Computed values

r2SCAN-D4//ωB97X-D3(BJ) predicts that the gas-phase ion-pair dissociation e⁻ + GeHBr₂ → GeBr₂⁺ + H⁻ + e⁻ (remark: not checked against measurements) has a thermochemical threshold energy at 0 K of 10.28 eV.

r2SCAN-D4//ωB97X-D3(BJ) predicts that the process ReO₂(NH₂)(g) + e⁻ → ReO(NH₂)(g) + O⁺(g) + 2e⁻ (remark: not checked against measurements) has a thermochemical threshold energy at 0 K of 21.16 eV.

r2SCAN-D4//ωB97X-D3(BJ) gives the gas-phase dissociative ionization e⁻ + Sc(OH) → Sc + OH⁺ + 2 e⁻ (remark: not checked against measurements) a thermochemical threshold energy at 0 K of 18.12 eV.

r2SCAN-D4//ωB97X-D3(BJ) predicts that the gas-phase dissociative ionization e⁻ + GeHMe → GeMe + H⁺ + 2 e⁻ (remark: not checked against measurements) has a thermochemical threshold energy at 0 K of 16.43 eV.

r2SCAN-D4//ωB97X-D3(BJ) predicts that the process HfCl₄(g) + e⁻ → HfCl₃(g) + Cl⁺(g) + 2e⁻ (remark: not checked against measurements) has a thermochemical threshold energy at 0 K of 18.27 eV.

CCSD(T)//ωB97X-D3(BJ) predicts that the gas-phase dissociative ionization e⁻ + ReO2Br → ReO2 + Br⁺ + 2 e⁻ (remark: not checked against measurements; some of this molecule's thresholds have a large triples correction) has a thermochemical threshold energy at 0 K of 15.83 eV.

PBE0-D3(BJ)//ωB97X-D3(BJ) predicts that the gas-phase ion-pair dissociation e⁻ + RuO₂(OH) → RuO(OH)⁺ + O⁻ + e⁻ (remark: not checked against measurements) has a thermochemical threshold energy at 0 K of 11.71 eV.

ωB97M-V//ωB97X-D3(BJ) gives the gas-phase dissociative ionization e⁻ + GeMe3(dmae) → GeMe3⁺ + dmae + 2 e⁻ (dmae: 2-dimethylaminoethoxo) (remark: not checked against measurements) a thermochemical threshold energy at 0 K of 10.25 eV.

PBE0-D3(BJ)//ωB97X-D3(BJ) gives the gas-phase ion-pair formation e⁻ + Ta(NtBu)(NEt2) → Ta(NtBu)⁻ + NEt2⁺ (rearranged) + e⁻ (remark: not checked against measurements) a thermochemical threshold energy at 0 K of 8.31 eV.

ωB97M-V//ωB97X-D3(BJ) gives the gas-phase ion-pair formation e⁻ + SiCl3(OMe) → SiCl3⁻ + OCH3⁺ (rearranged) + e⁻ (remark: not checked against measurements) a thermochemical threshold energy at 0 K of 9.18 eV.

CCSD(T)//ωB97X-D3(BJ) predicts that the gas-phase dissociative electron attachment e⁻ + MoCl(PMe3) → Mo(PMe3) + Cl⁻ (remark: not checked against measurements; a ground state's spin is unsure) has a thermochemical threshold energy at 0 K of 1.49 eV.

CCSD(T)//ωB97X-D3(BJ) predicts that SiH₃⁻ formation from La(SiH₃)₃ by gas-phase DEA with loss of neutral La(SiH₃)₂ (remark: not checked against measurements) has a thermochemical threshold energy at 0 K of 0.94 eV.

B2GP-PLYP-D3(BJ)//ωB97X-D3(BJ) gives the process FeF₃(g) + e⁻ → FeF₂(g) + F⁺(g) + 2e⁻ (remark: not checked against measurements) a thermochemical threshold energy at 0 K of 20.73 eV.

B2GP-PLYP-D3(BJ)//ωB97X-D3(BJ) predicts that the gas-phase dissociative ionization e⁻ + ZrMeF2 → ZrF2 + CH3⁺ + 2 e⁻ (remark: not checked against measurements; a ground state's spin is unsure) has a thermochemical threshold energy at 0 K of 12.97 eV.

r2SCAN-D4//ωB97X-D3(BJ) predicts that the SnBr₃ + F⁻ channel of DEA to gaseous SnFBr₃ (remark: not checked against measurements) has a thermochemical threshold energy at 0 K of 1.17 eV.

PBE0-D3(BJ)//ωB97X-D3(BJ) gives I-atom loss on electron ionization of gaseous NbI₃ (products: NbI₂⁺ + I + 2 e⁻) (remark: not checked against measurements; includes a large, rough spin-orbit shift) a thermochemical threshold energy at 0 K of 10.60 eV.